DFT results

At the r²SCAN level, RbNaAu in Pnma shows a transparency bandwidth above the lowest plasmon energy of 0.41 eV, a spectral bandwidth of optical hyperbolicity of 0.00 eV, a metric chroma (C*) of 27, a lightness in CIE L*a*b* colour space of 70, an a* of -3 and a color coordinate b* of 26.
According to r²SCAN, TaN in P-62m has a transparency bandwidth above the lowest plasmon energy of 0.35 eV, a spectral bandwidth of optical hyperbolicity of 0.00 eV, a metric chroma (C*) of 3, a lightness in CIE L*a*b* colour space of 71, an a* of 1 and a color coordinate b* of -3.